Calculated properties

According to Boltzmann equation in r2SCAN+rVV10, Ag2GaTe3 (Imm2) (temperature: 300) has a mean width of the phonons, as a share of their frequency, in r2SCAN with dispersion forces at 300 K of 4.1 % and a share of the lattice thermal conductivity that is tunnelling between modes at 300 K by the Boltzmann equation in r2SCAN of 5.35 %.
According to Boltzmann equation in r2SCAN+rVV10, CuGeAsTe (I2_12_12_1) (temperature: 300) has a mean width of the phonons, as a share of their frequency, in r2SCAN with dispersion forces at 300 K of 1.1 % and a share of the lattice thermal conductivity that is tunnelling between modes at 300 K by the Boltzmann equation in r2SCAN of 1.00 %.
According to Boltzmann equation in r2SCAN+rVV10, SrCaCl4 (I41/a) has a mean width of the phonons, as a share of their frequency, in r2SCAN with dispersion forces at 300 K of 11.2 %.
At the Boltzmann equation in r2SCAN+rVV10 level, Ag2HgSnTe4 (I-4) (temperature: 300) shows a mean width of the phonons, as a share of their frequency, in r2SCAN with dispersion forces at 300 K of 5.9 % and a share of the lattice thermal conductivity that is tunnelling between modes at 300 K by the Boltzmann equation in r2SCAN of 14.65 %.
According to Boltzmann equation in r2SCAN+rVV10, Ag2CdSiTe2Se2 (C2) has a mean width of the phonons, as a share of their frequency, in r2SCAN with dispersion forces at 300 K of 8.5 %.
At the Boltzmann equation in r2SCAN+rVV10 level, Ag3SnTe3 (R-3) shows a mean width of the phonons, as a share of their frequency, in r2SCAN with dispersion forces at 300 K of 11.5 %.
According to Boltzmann equation in r2SCAN+rVV10, CdIn2Se4 (P-3m1) has a mean width of the phonons, as a share of their frequency, in r2SCAN with dispersion forces at 300 K of 9.9 %.
According to Boltzmann equation in r2SCAN+rVV10, Ag2S (Cmcm) has a mean width of the phonons, as a share of their frequency, in r2SCAN with dispersion forces at 300 K of 39.9 %.
At the Boltzmann equation in r2SCAN+rVV10 level, CuIn2AsS2 (I-4m2) shows a mean width of the phonons, as a share of their frequency, in r2SCAN with dispersion forces at 300 K of 2.0 %.
At the Boltzmann equation in r2SCAN+rVV10 level, BaMgTe2 (Pnma) shows a mean width of the phonons, as a share of their frequency, in r2SCAN with dispersion forces at 300 K of 15.1 %.
According to Boltzmann equation in r2SCAN+rVV10, MnAl2O4 spinel has a mean width of the phonons, as a share of their frequency, in r2SCAN with dispersion forces at 300 K of 1.1 %.
According to Boltzmann equation in r2SCAN+rVV10, In2BiAs (I-42d) has a mean width of the phonons, as a share of their frequency, in r2SCAN with dispersion forces at 300 K of 1.6 %.
At the Boltzmann equation in r2SCAN+rVV10 level, ordered AgTe0.5S0.5 (Cmc2_1) shows a mean width of the phonons, as a share of their frequency, in r2SCAN with dispersion forces at 300 K of 12.4 %.
According to Boltzmann equation in r2SCAN+rVV10, ordered InTe0.5S2.5 (P1) has a mean width of the phonons, as a share of their frequency, in r2SCAN with dispersion forces at 300 K of 9.6 %.
At the Boltzmann equation in r2SCAN+rVV10 level, As2Te2Se (R-3m) shows a mean width of the phonons, as a share of their frequency, in r2SCAN with dispersion forces at 300 K of 11.7 %.
At the Boltzmann equation in r2SCAN+rVV10 level, Sr4As2O (I4/mmm) shows a mean width of the phonons, as a share of their frequency, in r2SCAN with dispersion forces at 300 K of 36.8 %.
According to Boltzmann equation in r2SCAN+rVV10, Na2MgSnTe4 (C2) has a mean width of the phonons, as a share of their frequency, in r2SCAN with dispersion forces at 300 K of 10.8 %.
According to Boltzmann equation in r2SCAN+rVV10, Ge5Te6 (Pm) (temperature: 300) has a mean width of the phonons, as a share of their frequency, in r2SCAN with dispersion forces at 300 K of 3.5 % and a share of the lattice thermal conductivity that is tunnelling between modes at 300 K by the Boltzmann equation in r2SCAN of 8.72 %.
According to Boltzmann equation in r2SCAN+rVV10, chalcopyrite CdSnAs2 has a mean width of the phonons, as a share of their frequency, in r2SCAN with dispersion forces at 300 K of 1.3 %.
According to Boltzmann equation in r2SCAN+rVV10, Ag2SnTe2Se (Cmc2_1) has a mean width of the phonons, as a share of their frequency, in r2SCAN with dispersion forces at 300 K of 8.0 %.
According to Boltzmann equation in r2SCAN+rVV10, BaAgTeF (P4/nmm) has a mean width of the phonons, as a share of their frequency, in r2SCAN with dispersion forces at 300 K of 14.9 %.
At the Boltzmann equation in r2SCAN+rVV10 level, HgP2 (P6_3/mmc) shows a mean width of the phonons, as a share of their frequency, in r2SCAN with dispersion forces at 300 K of 19.5 %.